First-principles data

At the PBEsol level, InGaAl4N6 in P3m1 (+2.4% biaxial strain in the (11-20) plane, other dimensions held) shows a hole mass (harmonic mean over directions) of 0.701 m_e, an energy relative to the unstrained cell of 17.13 meV/atom and a mean in-plane stress, positive in tension of 9.755 GPa.
At the WC level, ordered Sc₀.₅Al₀.₅N in No. 123 shows a hole mass (harmonic mean over directions) of 0.274 m_e.
According to PBEsol+D3, SnSi6C7 in R3m (-1.5% uniaxial strain along [0001]) has a hole mass (harmonic mean over directions) of 0.603 m_e.
According to LDA, an ultrathin sheet of ordered In₀.₇₅Ga₀.₂₅Se₀.₇₅S₀.₂₅ (remark: doubtful) has a hole mass (harmonic mean over directions) of 6.329 m_e.
At the LDA level, AlF3 in Pm-3m (-2% biaxial strain in the (001) plane) (remark: doubtful) shows a hole mass (harmonic mean over directions) of 2.411 m_e.
According to PBEsol, Ga6AlP3As4 in R3m (-3% uniaxial strain along [11-20]) has a hole mass (harmonic mean over directions) of 0.165 m_e, an energy relative to the unstrained cell of 7.988 meV/atom and a uniaxial stress, positive in tension of -3.914 GPa.
According to r2SCAN, ordered In₀.₄Ga₀.₆P₀.₈As₀.₂ in No. 44 has a hole mass (harmonic mean over directions) of 0.170 m_e.
At the PBE level, Ba₂ScNbO₆ in No. 25 shows a hole mass (harmonic mean over directions) of 1.683 m_e.
According to PBEsol, ordered InGa₀.₅Al₀.₅O₃ in No. 146 (remark: doubtful) has a hole mass (harmonic mean over directions) of 1.874 m_e.
At the PBE level, In5AlP6 in P-4m2 (-2.4% uniaxial strain along [001]) shows a hole mass (harmonic mean over directions) of 0.170 m_e, an energy relative to the unstrained cell of 2.583 meV/atom and a uniaxial stress, positive in tension of -1.321 GPa.
According to r2SCAN, InGa5N6 in P3m1 (-1.5% biaxial strain in the (0001) plane) has a hole mass (harmonic mean over directions) of 0.606 m_e, an energy relative to the unstrained cell of 7.147 meV/atom and a mean in-plane stress, positive in tension of -6.224 GPa.
According to LDA, an ultrathin sheet of tungsten ditelluride (both in-plane lattice constants changed by -0.75%) has a hole mass (harmonic mean over directions) of 0.429 m_e.
At the LDA+U level, PbTaSbO₆ in No. 216 (remark: doubtful) shows a hole mass (harmonic mean over directions) of 1.587 m_e.
At the PBE level, Ga₂AlP₃ in No. 21 shows a hole mass (harmonic mean over directions) of 0.252 m_e.
According to PBE+D4, diamond (carbon) has a hole mass (harmonic mean over directions) of 0.345 m_e. Experimentally, it has a hole mass of 0.75 m_e (diamond, 298 K).
At the r2SCAN level, Mg₂Cd₂ZnHgTe₆ in No. 5 ((100) in-plane biaxial strain of -0.5%) shows a hole mass (harmonic mean over directions) of 0.267 m_e, an energy relative to the unstrained cell of 0.223 meV/atom and a mean in-plane stress, positive in tension of -0.216 GPa.